compound  symmetry  functional  result
Ti2Co2Pt  #63  r2SCAN meta-GGA  calculated band gap 0.00 eV
YTiS3  #62  r2SCAN meta-GGA  energy of formation -1.98 eV/atom
W2Mn2Fe2GaAl  #115  r2SCAN meta-GGA  mean Bader charge (W) -0.17 e; mean Bader charge (Mn) -0.14 e; mean Bader charge (Fe) -0.35 e; mean Bader charge (Ga) -0.07 e; mean Bader charge (Al) 1.39 e
C28H22Cl2N4O8Re2  #2  r2SCAN+rVV10 shifted to the HSE06 gap  refractive index at 589 nm (at 32° from a) 1.85; refractive index at 589 nm (at 44° from b) 1.95; refractive index at 589 nm (at 35° from c) 2.10
MnIr2Te6  #12  r2SCAN meta-GGA  calculated band gap with spin-orbit coupling 0.00 eV
TlV2Cl8  #12  r2SCAN+U+rVV10  sizes of spin moments (with spin-orbit coupling, V) 1.34 μB; net spin moment (with spin-orbit coupling) 3.00 μB per formula unit
Ac3AgHg2  Cmmm  r2SCAN meta-GGA  interband ε2 (0.5 eV) 56; interband ε2 (0.75 eV) 33; interband ε2 (1 eV) 31; interband ε2 (1.25 eV) 32; interband ε2 (1.5 eV) 27; interband ε2 (2 eV) 21
Hg3MoSe2F6  P-1  r2SCAN+U  mean Bader charge (Hg) 0.68 e; mean Bader charge (Mo) 2.62 e; mean Bader charge (Se) -0.13 e; mean Bader charge (F) -0.73 e
C6H6ClN3O2  #7  HSE06 hybrid DFT  calculated least direct gap 4.15 eV; calculated band gap with spin-orbit coupling 4.15 eV
PbZnSn2Cl8  #2  HSE06 hybrid DFT  calculated band gap 3.83 eV
Tl5AuCl4  #87  r2SCAN+rVV10  calculated least direct gap 0.91 eV; calculated band gap with spin-orbit coupling 0.68 eV
Ni4PtSn  #191  r2SCAN meta-GGA  states at the Fermi level 1.14 per eV per atom
Ti6PdGaN2  #225  r2SCAN meta-GGA  energy of formation -1.11 eV/atom
Na8AmSi6O18  #166  r2SCAN meta-GGA  mean electron mass 21.00 m_e
Rb5Sb2Br2  #64  r2SCAN+rVV10  mean Bader charge (Rb) 0.77 e; mean Bader charge (Sb) -1.07 e; mean Bader charge (Br) -0.86 e
Sc3Ni4Ga2  #12  r2SCAN meta-GGA  mean interband ε2 from 800 to 2500 nm 37